Li3BO in R-3m, No. 166 by DFT-PBEsol → electron-phonon-coupling-weighted log-average phonon energy 58.5 meV, London magnetic penetration depth of the defect-free crystal 96 nm, ξ0 (clean limit) 177 nm, spread of SC gap Δ(k) over the FS 203 %, λ⟨ω²⟩ 1961 meV²